## amorphous In-Zn oxide (In:Zn = 1:3), O atom (bonded to 1 In and 3 Zn; 3.96 Å from the defect) at an O vacancy (charge 0; the missing O was bonded to 1 In and 3 Zn; nearest metals In at 1.7 Å, Zn at 1.8 Å, Zn at 1.9 Å, Zn at 2.3 Å and Zn at 3.4 Å)
r2SCAN results
remark: not checked against measurements; a learned potential made the glass; with the core hole its sign may differ
initial-state ΔBE(O 1s) vs. the O mean in the defect-free film: -0.08 eV
defect-induced initial-state shift in the O 1s binding energy of the same atom: -0.07 eV